Computed values

* Rb₃CrO₈ (No. 121), Mo dopant on a Cr site, substitution level 1/4: r²SCAN total magnetization of the cell 4 μB, maximum spin magnetic moment on a single atom 1.129 μB
* ScAlO3 perovskite (Pnma), Fe substituting for Al, 1 in 8: r²SCAN total magnetization of the cell 5 μB, maximum spin magnetic moment on a single atom 4.020 μB
* FeNbO₄ (No. 12), N dopant on an O site (site 2 of 4), substitution level 1/24: r²SCAN (remark: not the ground state) total magnetization of the cell 29 μB, maximum spin magnetic moment on a single atom 4.013 μB
* Cr₂PdTe₆, neutral Cr vacancy defect in a sheet, 36-atom host supercell: GGA-PBEsol (remark: doubtful: the moment doesn't fit the electron count, so bands are partly filled on this k-mesh) total magnetization of the cell 16.65 μB, maximum spin magnetic moment on a single atom 2.693 μB